Computed values

According to r²SCAN, the Sc-N pair (Sc_Al–N_i) in w-AlN (charge -3, Cs symmetry, atom: the defect's N, with 5 Al, 1 Sc and 3 N as neighbours) has an Einstein frequency along the stiffest axis (all other atoms fixed) of 771 1/cm, a single-atom vibrational frequency along the axis of intermediate stiffness with all other atoms frozen of 692 1/cm and a lowest principal Einstein frequency of the atom with the rest of the lattice held fixed of 615 1/cm.

At the rev-vdW-DF2 level, the reaction CH3CH2OH* → CH2CH2OH* + H* on Mo(110) precovered with 2.3 acac per nm² (1.75 nm² cell, acac: acetylacetonate) (remark: this method missed its lab check on clean surfaces' barriers; the layer has a lower arrangement that the search missed) shows an Ea from the adsorbed reactant of 0.81 eV and an activation energy of the reverse reaction from the separately adsorbed products of 0.94 eV.

At the r2SCAN with semicore states level, an O atom (bonded to 2 Ga and 1 Zn at 1.84 to 1.99 Å) (the lower in coupling of 2 such) in amorphous Ga-Zn oxide (Ga:Zn = 2:1) (defect-free, quenched sample 4) (remark: such values missed their lab check; a learned potential made the glass) shows a ¹⁷O quadrupolar coupling constant C_Q of 4.19 MHz.

According to rev-vdW-DF2, the band of the Si-O stretch of O bonded to Hf and Si (mixed with the Hf-O stretch of O bonded to Hf and Si; one mode per cell) at the reacting site before the step O-HfBr3* + NH3 → O-HfBr2(NH2)* + HBr (earlier: HfBr4 binds at O-H and loses Br as HBr) on α-cristobalite SiO2(101) with 4.9 single silanols per nm² (1.6 nm² cell) (remark: such values missed their lab check in r2SCAN+rVV10) has a harmonic frequency of 993 1/cm.